1. TiRhZn4 (F-43m): r2SCAN net magnetization 0.14 T, degree of spin polarisation at the Fermi energy 100 %
2. Cu2 Ir1 Y8 (C2/m): r2SCAN net magnetization 0.027 T, degree of spin polarisation at the Fermi energy 8 %
3. GdPtCrO6 (P-31c): r2SCAN net magnetization 0.85 T, degree of spin polarisation at the Fermi energy 100 %
4. MnVSe4 (P2/m): r2SCAN+rVV10 net magnetization 0.39 T, degree of spin polarisation at the Fermi energy 63 %
5. Bi1 Eu2 Fe1 O7 (Imma): r2SCAN+U net magnetization 1.36 T, degree of spin polarisation at the Fermi energy 100 %
6. Ni2 O16 P4 Sr2 Zn1 (P1): r2SCAN+U net magnetization 0.077 T
7. Ce2 Fe12 P7 (P-6): r2SCAN net magnetization 0.014 T, degree of spin polarisation at the Fermi energy -47 %
8. UPt3 (P63/mmc): r2SCAN net magnetization 0.31 T, degree of spin polarisation at the Fermi energy 77 %
9. Fe2 Ni1 Rh1 (Cmmm): r2SCAN net magnetization 1.84 T, degree of spin polarisation at the Fermi energy -67 %
10. Ag5 Cl12 Cr2 (C2/m): r2SCAN+U net magnetization 0.16 T, degree of spin polarisation at the Fermi energy 0.0 %
11. KBiCuCl6 (C2): r2SCAN+U+rVV10 net magnetization 0.045 T
12. Eu1 Ge1 Ru1 (P4/nmm): r2SCAN net magnetization 1.28 T, degree of spin polarisation at the Fermi energy 67 %